* amorphous TiO2, interstitial H: hybrid DFT (HSE06) (remark: this method failed its lab check; a learned potential made the glass; the carrier often lies away from the defect) standard deviation of the (0/-1) charge transition level above the VBM across sites 0.18 eV, standard deviation of the (+1/-1) charge transition level above the VBM across sites 0.12 eV
* a-O0.6Zn0.2Sn0.2, Co_{i}: hybrid DFT (HSE06) (remark: this method failed its lab check; a learned potential made the glass; often metastable) standard deviation of the (+4/+3) charge transition level above the VBM across sites 0.46 eV
* amorphous LaAlO3, interstitial Cu: hybrid DFT (HSE06) (remark: this method failed its lab check; a learned potential made the glass) standard deviation of the (+3/+2) charge transition level above the VBM across sites 0.37 eV, standard deviation of the (+3/+1) charge transition level above the VBM across sites 0.14 eV